Simulation summary

Calculations on LiFeN (Pmn21) with hybrid DFT (HSE06) (remark: doubtful: it includes the strain energy of another functional's geometry) yield an enthalpy of formation of 0.1 eV per atom.
With hybrid DFT (HSE06), we obtain for a neutral Pt interstitial in SrLaPt2P2 (P63/mmc) (48-atom cell, from the pure elements) (remark: doubtful: it includes the strain energy of another functional's geometry) a formation enthalpy of 0.8 eV.